Task: estimate the hybrid DFT (HSE06) result for Cr on Ti's site in rutile TiO2 (space group P42/mnm) (charge 0, spin 1, about C2 symmetry, nucleus: Cr with 6 O at 1.76 to 2.08 Å, part of the defect and with the most spin) (remark: transition-metal guests' couplings missed their lab check; the orbital term is left out, and may be large).
Answer: principal ⁵³Cr hyperfine value (smallest in size) 9.95 MHz, principal ⁵³Cr hyperfine value (middle in size) 35.6 MHz, principal ⁵³Cr hyperfine value (largest in size) 41.5 MHz and core-polarization part of the isotropic ⁵³Cr hyperfine coupling 58.4 MHz